Calculated properties

Crystal & Symmetry & Case & Method & Result \\
\hline
Mn5Ge2Si & Cmcm & - & r2SCAN meta-GGA & volume 13.5 Å³ per atom \\
CaAgSF & Ibam & - & HSE06 hybrid DFT & computed bandgap 3.09 eV \\
Rb17BaMg9OF35 & I4mm & - & r2SCAN+rVV10 & magnetic moment 0.00 μ_B/atom \\
Mn4Al5Pb & P4/nmm & - & r2SCAN meta-GGA & highest magnetic moment on any atom 3.13 μ_B; saturation magnetisation μ_0M_s 0.00 T; absolute spin polarisation at the Fermi level 0.00 %; FM stabilisation energy against the most favourable competing order -28 meV per magnetic atom \\
alumina(21-31) surface & R-3 & - & r2SCAN meta-GGA & E_vac − E_VBM 6.23 eV \\
Si2O3S & C2/m & scheme: MBD-FI, parts: layers & HSE06+MBD-FI (on r2SCAN+rVV10's structures) & E_exf (HSE06+MBD-FI) 5.5 meV Å⁻² \\
Co7Ge2 & P21/m & - & r2SCAN meta-GGA & highest magnetic moment on any atom 1.80 μ_B; saturation magnetisation μ_0M_s 1.28 T; absolute spin polarisation at the Fermi level 57 %; FM stabilisation energy against the most favourable competing order 50 meV per magnetic atom \\
Pb8Bi9Te9(010) surface & Amm2 & - & r2SCAN+rVV10 & E_surf 0.26 J/m² \\
Al2GeO5 & C2/c & - & HSEsol & computed min. direct gap 6.45 eV; bandgap calculated with spin–orbit coupling (SOC) 6.43 eV; ρ 4.86 g cm⁻³; energy relative to competing phases 20 meV atom⁻¹ \\
Hf3O & R-3c & - & r2SCAN meta-GGA & B_0 158 GPa \\
monticellite (CaMgSiO4) & Pnma & - & PBE0 & computed bandgap 7.26 eV \\
Ag3F2 & C2/m & - & r2SCAN+rVV10 & magnetic moment 0.00 μ_B/atom \\
Dy3Sc2Ga3O12 & Ia-3d & - & r2SCAN meta-GGA & r2SCAN electronic dielectric constant 3.92 \\
B3ON2F & P1 & - & r2SCAN+rVV10 & magnetic moment 0.00 μ_B/atom \\
samarium pyrogermanate & Pnma & neutral missing O atom (V_O), oxygen-rich environment & r2SCAN meta-GGA & formation enthalpy 3.90 eV \\
scandium aluminate perovskite & Pnma & - & G0W0 with the Bethe-Salpeter equation (from r2SCAN) & energy of the lowest-lying direct excitonic state at the G₀W₀+BSE level 6.95 eV; computed excitonic binding energy entering the optical bandgap 0.87 eV \\